HSE06 ΔSCF on r2SCAN geometries predicts that an O atom (of a hydroxyl; neighbours Zn at 1.97 Å (which has 4 O), In at 2.12 Å (4 O), In at 2.49 Å (6 O); H at 0.975 Å; 0.97 Å from the defect) at interstitial H (charge +1; as a hydroxyl; nearest metals Zn at 2.4 Å, In at 2.6 Å, In at 2.9 Å, In at 3.1 Å and Ga at 3.2 Å) in amorphous InGaZnO4 of low density (5.24 g/cm³) (remark: a learned potential made the glass; without the cell's charged background, about 0.2 eV higher per unit of positive charge) has an O 1s core-level shift (CLS) from the mean O binding energy in the pristine film of 1.94 eV.